{"formula": "non-crystalline HfO2 with 6.7 surface OH groups per square nanometer", "case": "reaction O-H* + Hf(NO3)4 → O-Hf(NO3)3* + HNO3 at a full inhibitor layer of acetic acid (bound by AcOH + OH* → C2H3O2* + H2O; 6.7 per nm²), less one molecule per cell,, 1.19 nm² periodic slab, gas held at 10 Pa", "xc": "transition-state theory on optB88-vdW//r²SCAN+rVV10", "remark": "not checked against measurements; a surface atom is drawn up, over an unknown barrier; from a constrained structure, not a true saddle; one patch of a glass that a learned potential made; with estimated vibrations", "log10 of the site-normalized net reaction rate in s⁻¹ at 150 °C, with competing channels neglected": 0.1, "log10 of the site-normalized net reaction rate in s⁻¹ at 250 °C, with competing channels neglected": 0.8, "log10 of the site-normalized net reaction rate in s⁻¹ at 350 °C, with competing channels neglected": 0.1}